[HISS] near-interface oxygen vacancy in a-SiO₂/a-InGaZnO₄, structural model 2, site in the amorphous SiO₂ film, 5.7 Å off interface 1, CN = 2 (Si) (remark: one site in one model; a metastable level in HSE06; the same calculation in HSE06 missed its lab check): transition level above valence band of amorphous InGaZnO4 (+2/+1) = 3.36 eV, transition level above valence band of amorphous InGaZnO4 (+1/0) = 0.85 eV